Computed values

Calculations on Ga in solid solution in cubic OsAl [Pm-3m, No. 221] (rich limits set by the pure elements or spontaneous vacancies, ignoring other compounds) with RPBE on r2SCAN geometries (remark: the same calculation in r2SCAN missed its lab check; this route is in doubt) yield an equilibrium activation energy for diffusion by the Os vacancy mechanism, relative to its most stable site (Os-rich limit) of 4.11 eV, an activation energy for Al-vacancy-mediated diffusion at equilibrium under Os-rich conditions, referenced to the most stable site of 5.46 eV, an activation energy for Os-vacancy-mediated diffusion at equilibrium under Al-rich conditions, referenced to the most stable site of 3.18 eV and an equilibrium activation energy for diffusion by the Al vacancy mechanism, relative to its most stable site (Al-rich limit) of 7.42 eV.